DFT results

crystal & symmetry & case & theory & remark & ²⁷Al Fermi contact coupling A_iso [MHz] & b(²⁷Al) = (A∥ − A_iso)/2 [MHz] \\
\hline
wurtzite aluminum nitride & - & Pd_Al, charge +2, spin 1/2, about Cs symmetry, nucleus: Al with 4 N at 1.86 to 1.95 Å, 3.21 Å from the atom with the most spin, mean of 2 alike & DD-PBE0 on HSE06 geometries & the isotropic part lacks core polarization & 7.56 & 1.07 \\
alpha-Al2O3 & R-3c & Si on Al's site next to Si on Al's site, charge -1, spin 1/2, about C3 symmetry, nucleus: Al with 6 O at 1.84 to 2.01 Å, 4.37 Å from the atom with the most spin, mean of 3 alike & HSE06 & this charge is never the stable one; the isotropic part lacks core polarization & 8.07 & 0.66 \\